monoclinic HfO2 in P21/c, nickel on the hafnium site, charge +2, spin 1, about C1 symmetry, nucleus: O with 3 Hf at 2.14 to 2.20 Å, 2.58 Å from the atom with the most spin by HSE (remark: a lower, rearranged state exists) → net p spin on the atom (in its PAW sphere) 0.638 electrons
α-quartz SiO2 in P3221, nitrogen-copper pair (N_O–Cu_i), charge -1, spin 1/2, about C1 symmetry, nucleus: N with 2 Si at 1.64 Å and 1 Cu at 1.90 Å, part of the defect, 1.9 Å from the atom with the most spin by HSE (remark: this charge is never the stable one) → net p spin on the atom (in its PAW sphere) 0.020 electrons
beta-Si3N4, carbon-carbon pair (C_Si–C_Si), charge +1, spin 1/2, about Cs symmetry, nucleus: N with 3 Si at 1.73 to 1.74 Å, 2.79 Å from the atom with the most spin, mean of 2 alike by HSE → net p spin on the atom (in its PAW sphere) 0.033 electrons
corundum (Al2O3), germanium-vacancy pair (Ge_Al–Vac_Al), charge 0, spin 1, about C1 symmetry, nucleus: O with 3 Al at 1.77 to 1.85 Å, 3.11 Å from the atom with the most spin by HSE (remark: the ground state is unsure) → net p spin on the atom (in its PAW sphere) 0.048 electrons